Computed values

[HSE06] alpha-quartz SiO2 (P3221), As on Si's site next to interstitial O, charge 0, spin 1/2, about C1 symmetry, nucleus: O with 1 Si at 1.61 Å and 1 As at 1.75 Å, 2.4 Å from the atom with the most spin: smallest-magnitude principal value of the ¹⁷O hyperfine tensor = 1.34 MHz, ¹⁷O HFC principal value A_ii (second largest in magnitude) = 2.05 MHz, largest-magnitude principal value of the ¹⁷O hyperfine tensor = -18.4 MHz, core spin-polarisation contribution to A_iso(¹⁷O) = 4.72 MHz
[HSE06] monoclinic hafnia, point defect Co(Hf), charge 0, spin 5/2, about C1 symmetry, nucleus: O with 1 Co at 2.11 Å and 3 Hf at 2.14 to 2.26 Å, 2.11 Å from the atom with the most spin (remark: a lower, rearranged state exists): smallest-magnitude principal value of the ¹⁷O hyperfine tensor = -4.93 MHz, ¹⁷O HFC principal value A_ii (second largest in magnitude) = -5.89 MHz, largest-magnitude principal value of the ¹⁷O hyperfine tensor = -15.2 MHz, core spin-polarisation contribution to A_iso(¹⁷O) = 3.00 MHz
[HSE06] α-Al2O3 (R-3c), C on O's site next to a vacancy of O, charge +1, spin 1/2, about C1 symmetry, nucleus: O with 4 Al at 1.81 to 2.06 Å, 2.55 Å from the atom with the most spin: smallest-magnitude principal value of the ¹⁷O hyperfine tensor = -11.3 MHz, ¹⁷O HFC principal value A_ii (second largest in magnitude) = -11.9 MHz, largest-magnitude principal value of the ¹⁷O hyperfine tensor = -24.5 MHz, core spin-polarisation contribution to A_iso(¹⁷O) = 2.67 MHz